Calculated properties

DFT-r2SCAN gives SrPt2GeSi (P4/nmm) an average QTAIM charge of Sr of 1.41 e, an average QTAIM charge of Pt of -1.29 e, an average QTAIM charge of Ge of 0.28 e and an average QTAIM charge of Si of 0.89 e.
DFT-r2SCAN predicts that CrZrTi2S6 (R3, no. 146) has an enthalpy of formation of -1.5 eV per atom.
DFT-r2SCAN predicts that Fr3KCd2F9 (P-3m1) has a total DOS at the Fermi energy calculated with SOC of 0.28 per eV per atom.
DFT-r2SCAN predicts that Na3TcO4 (P2/c, no. 13) has a mean Bader basin volume V_Bader of Na of 7.8 Å^3, a mean Bader basin volume V_Bader of Tc of 10.1 Å^3 and a mean Bader basin volume V_Bader of O of 14.8 Å^3.
DFT-HSE06 predicts that Ba5Bi3O (I4/mcm, no. 140) has a theoretical direct gap Eg^dir of 0.44 eV.
DFT-r2SCAN gives Rh3IrAl4 (Pmmm, no. 47) an interband part of Im ε(ω) at a photon energy of 3 eV of 12 and an interband part of Im ε(ω) at a photon energy of 5 eV of 5.6.
DFT-r2SCAN predicts that YbP5O14 (C2/c, no. 15) has an E(VB) − E(VB−1) in the spin channel of the valence-band maximum of 0.00 eV and a ΔE to VB top of opposite spin of 0.19 eV.
r²SCAN shifted to the HSE06 gap predicts that Zn2Al2S5 (P2_1, no. 4) has a principal index of refraction at λ = 589 nm with vibration direction 3° from c of 2.27, a principal refractive index at 589 nm (axis close to the bc-plane normal) of 2.28 and an index of refraction for b-polarized light (589 nm) of 2.29.
DFT-r2SCAN gives Yb2FeAl3 (R-3m, no. 166) a N(EF) of 0.77 per eV per atom.
DFT-HSE06 gives Fr2NaGdCl6 (Fm-3m, no. 225) a theoretical band gap Eg of 6.3 eV.
r²SCAN+rVV10 gives Ba2ZrSe4 (P2_1/m, no. 11) a 5p orbital population per Ba atom (occupied states) of 6.0, a centroid of the occupied Ba 5p PDOS (E_VBM = 0) of -12.41 eV, a 4d orbital population per Zr atom (occupied states) of 2.8, a 4p orbital population per Se atom (occupied states) of 5.0 and a centroid of the occupied Se 4p PDOS (E_VBM = 0) of -1.47 eV.
DFT-r2SCAN gives BaYSi4N7 (P6_3mc, no. 186) an average electron effective mass of 0.51 m0.
DFT-r2SCAN predicts that PtAu4 (Cmmm, no. 65) has an interband part of Im ε(ω) at a photon energy of 3 eV of 9.5 and an interband part of Im ε(ω) at a photon energy of 5 eV of 6.2.
DFT-r2SCAN predicts that HfAsTe (Immm, no. 71) has a lightness in the CIE L*a*b* color space of 70, a CIELAB a* of -1, a b* value of 3 and a C* value in CIELAB color space of 3.
DFT-r2SCAN predicts that Y4In3 (R-3, no. 148) has a zz component of the In electric-field-gradient tensor in its principal axis system of 6.11 ×10²¹ V/m², a η of the EFG at In of 0.65, a magnitude of the In quadrupole coupling constant of 114 MHz and a highest In NQR frequency of 18.3 MHz.
r²SCAN+rVV10 predicts that Zr3SbSe8 (R-3m, no. 166) has an ε1 at 633 nm of 9.9 and an ε″(633 nm) of 11.
DFT-r2SCAN predicts that Y2Pt4Ge3Si (P-4m2, no. 115) has a volume of 18 Å³/atom.
DFT-r2SCAN predicts that La4Pt2Au5 (P2/m, no. 10) has a minimum Pt–Pt interatomic distance of 2.74 Å, a Pt–Au nearest-neighbor distance of 2.76 Å, a minimum Au–Au interatomic distance of 2.83 Å and a La–Pt nearest-neighbor distance of 2.99 Å.
r²SCAN+rVV10 gives Y8Si3Te3Se (R-3m, no. 166) an ε1 at 633 nm of 4.3 and an ε″(633 nm) of 12.
DFT-r2SCAN gives SmPd2Ga (Pnma, no. 62) (remark: metallic, and in good metals electrons carry most of the heat) a Pugh ratio (K/G) of 3.20, a longitudinal sound velocity vL of 4.09 km/s, a transverse speed of sound of 1.92 km/s, a Debye velocity of 2.16 km/s, a θD of 243 K and a κ_min of 0.63 W m⁻¹ K⁻¹.
DFT-HSE06 gives C8H18N2O4 (C2/m, no. 12) a theoretical band gap Eg of 6.7 eV.
DFT-r2SCAN predicts that Hf2VNi2Pd2As4 (Pm, no. 6) has a Ni–As nearest-neighbor distance of 2.36 Å, a V–As nearest-neighbor distance of 2.46 Å, a Pd–As nearest-neighbor distance of 2.47 Å and a Hf–As nearest-neighbor distance of 2.70 Å.
DFT-r2SCAN gives Er2Ru3Si5 (Ibam) an enthalpy of formation of -0.9 eV per atom.
r²SCAN+rVV10 gives C5H8N4O3 (P21) an energy above hull (E_hull) of 312 meV/atom, an energy of cohesion of 4.51 eV per atom and a volumetric mass density of 1.61 g/cm^3.